DFT results

N_O near the a-Al2O3/a-InGaZnO4 interface, 0.2 Å from interface 1 on the amorphous InGaZnO4 side by DFT-HSE06 (remark: one site in one model; shallow levels aren't counted; includes a wider rearrangement of the stack) => equilibrium charge state for E_F = E_VBM of a-InGaZnO4 4 e, thermodynamically stable charge state for E_F at the a-InGaZnO4 CBM -1 e
vacant O site with NH introduced, located close to where amorphous SiO2 meets amorphous InGaZnO4 in model 2, 1.3 Å from interface 2 on the amorphous InGaZnO4 side by DFT-r2SCAN (remark: one site in one model; shallow levels aren't counted; the passivant doesn't stay bonded at the defect; includes a wider rearrangement of the stack; its depth differs with its charge) => equilibrium charge state for E_F = E_VBM of a-InGaZnO4 4 e, thermodynamically stable charge state for E_F at the a-InGaZnO4 CBM 0.00 e
interstitial oxygen near the interface between amorphous HfO2 and the underlying amorphous InGaZnO4, 0.5 Å into the amorphous HfO2 from interface 1, bonded to 1 O + 1 Zn at charge +2, bonded to 1 Hf + 1 In + 1 Zn at charge -2 by TASK (remark: one site in one model; shallow levels aren't counted; includes a wider rearrangement of the stack; the defect moves or rebonds away from this site; its depth differs with its charge) => equilibrium charge state for E_F = E_VBM of a-InGaZnO4 0.00 e, thermodynamically stable charge state for E_F at the a-InGaZnO4 CBM -2 e